DFT results

| Crystal | Space group | Case | Theory | Remark | Result |
|---|---|---|---|---|---|
| Mo3Al | Pm-3n | randomly placed Mo vacancies, 3.1 per 100 lattice sites, or 4% of the Mo sites | DFT (PBEsol) | - | shortest distance from Al to the nearest Al 4.04 Å; shortest distance from Al to the nearest Mo 2.63 Å; shortest distance from Mo to the nearest Mo 2.40 Å |
| Mo | Im-3m | randomly placed Al atoms on Mo sites, 6.0 per 100 lattice sites | DFT (PBEsol) | - | shortest distance from Al to the nearest Al 2.72 Å; shortest distance from Al to the nearest Mo 2.67 Å; shortest distance from Mo to the nearest Mo 2.62 Å |
| IrAl | Pm-3m, No. 221 | Ir randomly substituted for Al, Al-site fraction 12%, overall site fraction 6.1/100 | DFT (PBEsol) | a cell changed shape, which a film might not allow | shortest distance from Al to the nearest Al 2.71 Å; shortest distance from Al to the nearest Ir 2.44 Å; shortest distance from Ir to the nearest Ir 2.55 Å |
| PdAl | P2_13, No. 198 | random distribution of aluminum vacancies, Al-site fraction 12%, overall site fraction 6.2/100 | DFT (PBEsol) | - | shortest distance from Al to the nearest Al 2.87 Å; shortest distance from Al to the nearest Pd 2.48 Å; shortest distance from Pd to the nearest Pd 2.83 Å |